Simulation summary

Formula  Space group  System  Theory  Result  experiment
CoSbTe  P213  -  HSE  density 8.505 g/cm³; mean distance to the nearest neighbour 2.570 Å; lattice constant a 6.221 Å; mean distance from Co to its 6 nearest neighbours 2.571 Å  CoSbTe (marcasite type, Pnnm): density = 8.11 g/cm³ (298 K, X-ray density)
Cr2TiCN2  P3m1  -  r²SCAN  net moment 0.11 μB/atom  -
Sr2CaSbCl3  P4/mmm  -  PBEsol+D3  calculated band gap 1.55 eV  -
C11b AlCr2  I4/mmm  +0.8% (110) biaxial strain  MACE-MPA-0 (machine-learned potential)  volume 12.9 Å³/atom  -